First-principles data

DFT-PBEsol run on HfNb3Si4 (Pmmm, no. 47) finished: d_max from Si to its first coordination shell = 3.020 Å
DFT-PBE run on ordered Sn0.5Si1.5GeC (Cm, no. 8), uniaxial strain ε = +1% along [100] finished: d_max from Si to its first coordination shell = 2.079 Å, avg. transverse strain ε_T = -0.170 %
DFT-r2SCAN run on ordered Sn0.5Si0.5O2 (P2_1, no. 4), uniaxial strain ε = +1.2% along [100] finished: d_max from Si to its first coordination shell = 1.634 Å, avg. transverse strain ε_T = -0.174 %
DFT-PBEsol run on GeSi2N4 (P2_1/m, no. 11), ε_biax = +0.5% in the (010) plane finished: d_max from Si to its first coordination shell = 1.755 Å
DFT-PBEsol run on ordered Ge0.0625Si0.9375 (Amm2, no. 38), ε_biax = -0.8% in the (010) plane finished: d_max from Si to its first coordination shell = 2.394 Å, ε_zz (z normal to the (010) plane) = 0.438 %
DFT (LDA) run on SiGe (Cm), -1.5% uniaxial strain along [100] finished: d_max from Si to its first coordination shell = 2.388 Å, avg. transverse strain ε_T = 0.357 %
DFT-PBEsol run on In2Si2O7 (C2/m), -1% biaxial strain in the (001) plane finished: d_max from Si to its first coordination shell = 1.645 Å, ε_zz (z normal to the (001) plane) = 1.107 %
DFT-PBEsol run on Si6C5Ge (Cm, no. 8), ε_biax = -4.5% in the (010) plane finished: d_max from Si to its first coordination shell = 2.207 Å, ε_zz (z normal to the (010) plane) = 3.160 %
DFT-PBE run on Ti2ZrMoSi4 (Pm, no. 6), uniaxial strain ε = +1.2% along [100] finished: d_max from Si to its first coordination shell = 2.859 Å, avg. transverse strain ε_T = -0.308 %
DFT-PBEsol run on PdNi3Ge2Si2 (Pm), +0.8% biaxial strain in the (100) plane finished: d_max from Si to its first coordination shell = 2.837 Å, ε_zz (z normal to the (100) plane) = -0.736 %
DFT-PBEsol run on ordered Si2.5Ge0.5C2 (Cm, no. 8), uniaxial strain ε = -0.5% along [100] finished: d_max from Si to its first coordination shell = 1.952 Å, avg. transverse strain ε_T = 0.098 %
DFT-PBEsol run on Ge3Si3C (Cm), +1% uniaxial strain along [001] finished: d_max from Si to its first coordination shell = 2.441 Å
DFT-PBEsol run on FeCrSi2 (P2_1, no. 4), uniaxial strain ε = +3% along [100] finished: d_max from Si to its first coordination shell = 2.966 Å, avg. transverse strain ε_T = -0.953 %
DFT-PBE run on HfTiSi4 (Amm2), +1.5% uniaxial strain along [100] finished: d_max from Si to its first coordination shell = 2.793 Å, avg. transverse strain ε_T = -0.420 %
DFT-PBEsol run on Si3Ge5 (Pm), +2% biaxial strain in the (010) plane finished: d_max from Si to its first coordination shell = 2.465 Å, ε_zz (z normal to the (010) plane) = -0.985 %
DFT-PBE run on ordered Sn0.25Si0.75 (Pmma, no. 51), uniaxial strain ε = +1.5% along [010] finished: d_max from Si to its first coordination shell = 2.585 Å, avg. transverse strain ε_T = -0.398 %
DFT-PBEsol run on ordered Zr0.5Ti0.5Si2 (Amm2, no. 38), ε_biax = -1.2% in the (001) plane finished: d_max from Si to its first coordination shell = 3.083 Å, ε_zz (z normal to the (001) plane) = 1.007 %
DFT (LDA) run on ZrTa3Si4 (Pmm2), at 4 GPa finished: d_max from Si to its first coordination shell = 2.961 Å, ΔV/V_0 = -2.323 %
DFT-PBE run on SnSi11 (Cm), -0.75% uniaxial strain along [001] finished: d_max from Si to its first coordination shell = 2.565 Å, avg. transverse strain ε_T = 0.151 %
DFT-PBEsol run on TaTi3Si4 (Pmmm, no. 47), uniaxial strain ε = +1% along [001] finished: d_max from Si to its first coordination shell = 2.898 Å, avg. transverse strain ε_T = -0.432 %
DFT-PBEsol run on B27 titanium monosilicide, ε_biax = +2% in the (100) plane finished: d_max from Si to its first coordination shell = 2.738 Å, ε_zz (z normal to the (100) plane) = -1.658 %
DFT-PBEsol run on ordered Sn0.5Si0.25Ge0.25O2 (Pmmm, no. 47) finished: d_max from Si to its first coordination shell = 1.920 Å
DFT-PBEsol run on zinc metasilicate (ZnSiO3) (Ibam, no. 72), uniaxial strain ε = -0.75% along [100] finished: d_max from Si to its first coordination shell = 1.631 Å, avg. transverse strain ε_T = 0.299 %
DFT (LDA) run on CoNi3Si8 (C2/m), -1% uniaxial strain along [010] finished: d_max from Si to its first coordination shell = 2.680 Å, avg. transverse strain ε_T = 0.287 %